Computed values

When Mg3ZrIr4 in Im-3m is calculated with r2SCAN, the theoretical energy band gap is 0.0 eV.

We ran r2SCAN on Ge3HfLa in P63/mmc, no. 194 and found that its theoretical energy band gap is 0.0 eV.

We ran HSE06 on Y3ScC2Se2 in P3m1 and found that its theoretical energy band gap is 0.4 eV.

When S8Sn2Zr3 in C2/m, no. 12 is calculated with HSE06, the theoretical energy band gap is 1.0 eV.

When F6IrK2Na in I4/m, no. 87 is calculated with HSE06, the theoretical energy band gap is 4.6 eV.

We ran r2SCAN on BiGaO5Sr in C2/c, no. 15 and found that its theoretical energy band gap is 1.6 eV.

We ran r2SCAN on B2CsH8Rb in P-3m1, no. 164 and found that its theoretical energy band gap is 6.7 eV.

When La3Cu3Si in C2/m is calculated with r2SCAN, the theoretical energy band gap is 0.0 eV.

When Cs2Cu2MgBr6 in C2/m is calculated with HSE06, the theoretical energy band gap is 2.8 eV.

We ran HSE06 on C17H10ClF4N3 in P-1, no. 2 and found that its theoretical energy band gap is 3.9 eV.

When MnNbP2 in Pnma, no. 62 is calculated with HSE06, the theoretical energy band gap is 0.0 eV.

We ran HSE06 on CuEu2Te4 in P-4m2, no. 115 and found that its theoretical energy band gap is 0.0 eV.